Computed values

When the removal of one surface atom as Ru(g) on H-covered RuAl(110) at a coverage of 4.0 H atoms/nm², starting from the clean surface (periodic surface cell, 1.00 nm² in area) is calculated with r2SCAN+rVV10 (remark: not checked against measurements; an upper bound; r2SCAN+rVV10's magnetism here may be an artefact), the lowest removal energy found among the sites, with any ligands supplied by the surface is 7.42 eV. When the removal of one surface atom as H2O(g) on HCl-dosed m-ZrO2(-111), initially clean, at an uptake of 1.5 HCl nm⁻² (periodic surface cell, 1.33 nm² in area) is calculated with RPBE//r2SCAN+rVV10 (remark: not checked against measurements; an upper bound), the lowest removal energy found among the sites, with any ligands supplied by the surface is 1.53 eV. When the removal of one surface atom as H2O(g) on hydroxylated α-Al2O3(0001), with 15.3 bridging OH per nm², after adsorbing 4.4 HCl per nm² (1.37 nm² cell) is calculated with r2SCAN+rVV10 (remark: not checked against measurements; an upper bound), the lowest removal energy found among the sites, with any ligands supplied by the surface is 1.32 eV. When the removal of one surface atom as Al(g) on initially clean Al(100) after adsorption of 0.8 O atoms per nm² (periodic surface cell, 1.27 nm² in area) is calculated with r2SCAN+rVV10 (remark: not checked against measurements; a rebuilt layer, which a real surface needn't reach; an upper bound), the lowest removal energy found among the sites, with any ligands supplied by the surface is 4.23 eV. When the removal of one surface atom as SiCl2(g) on monolayer H-terminated Si(111) (one H per top Si atom) after adsorbing 2.6 HCl molecules per nm² (periodic surface cell, 1.15 nm² in area) is calculated with HSE06//r2SCAN+rVV10 (remark: not checked against measurements; a rebuilt layer, which a real surface needn't reach; an upper bound), the lowest removal energy found among the sites, with any ligands supplied by the surface is 1.60 eV. When the removal of one surface atom as H2O(g) on HF-dosed hydroxylated m-HfO2(001), 7.6 bridging OH/nm² before dosing and 1.9 HF/nm² adsorbed (periodic surface cell, 1.05 nm² in area) is calculated with r2SCAN+rVV10 (remark: not checked against measurements; an upper bound), the lowest removal energy found among the sites, with any ligands supplied by the surface is 1.44 eV. When the removal of one surface atom as CF4(g) on diamond (100) surface, initially bare with (2×1) symmetric dimers, with 11.9 × 10¹⁴ F atoms/cm² adsorbed (periodic surface cell, 1.01 nm² in area) is calculated with RPBE//r2SCAN+rVV10 (remark: not checked against measurements; an upper bound; r2SCAN+rVV10's magnetism here may be an artefact), the lowest removal energy found among the sites, with any ligands supplied by the surface is 5.93 eV. When the removal of one surface atom as SiCl4(g) on initially bare β-Si3N4(10-10), after replacing 3.0 N per nm² by 3 Cl each (1.32 nm² cell) is calculated with r2SCAN+rVV10 (remark: not checked against measurements; a rebuilt layer, which a real surface needn't reach; an upper bound; this coverage is unstable against its neighbours, or a lower structure was missed), the lowest removal energy found among the sites, with any ligands supplied by the surface is 5.68 eV. We ran HSE06//r2SCAN+rVV10 on the removal of one surface atom as InH(g) on H-covered InP(110) at a coverage of 8.2 H atoms/nm², starting from the clean surface (periodic surface cell, 1.47 nm² in area) (remark: not checked against measurements; an upper bound) and found that its lowest removal energy found among the sites, with any ligands supplied by the surface is 3.92 eV. We ran RPBE//r2SCAN+rVV10 on the removal of one surface atom as GeH2(g) on Si0.5Ge0.5(100)-(2×1), with one H on each dimer atom, after adsorbing 3.3 HCl per nm² (1.23 nm² cell) (remark: not checked against measurements; a rebuilt layer, which a real surface needn't reach; an upper bound; one random arrangement of the alloy) and found that its lowest removal energy found among the sites, with any ligands supplied by the surface is 1.72 eV. We ran r2SCAN+rVV10 on the removal of one surface atom as H2O(g) on restructured pre-fluorinated wurtzite ZnO(10-10) carrying F, following adsorption of 3.0 HF nm⁻² (periodic surface cell, 1.34 nm² in area) (remark: not checked against measurements; a rebuilt layer, which a real surface needn't reach; an upper bound) and found that its lowest removal energy found among the sites, with any ligands supplied by the surface is 2.36 eV. We ran RPBE//r2SCAN+rVV10 on the removal of one surface atom as CuCl(g) on initially bare Cu(110), after adsorbing 8.4 Cl per nm² (0.72 nm² cell) (remark: not checked against measurements; an upper bound) and found that its lowest removal energy found among the sites, with any ligands supplied by the surface is 1.62 eV.